Calculations on Ga4N2AsP (Pm) (1 + 1 superlattice) with DFT (PBEsol) yield a mean distance from P to its 4 nearest neighbours of 2.314 Å and a mean distance from As to its 4 nearest neighbours of 2.375 Å.

With DFT (PBEsol), we obtain for AsIn$_{4}$PSb$_{2}$ (P222$_{1}$) (superlattice period 2 + 2) a mean distance from P to its 4 nearest neighbours of 2.596 Å.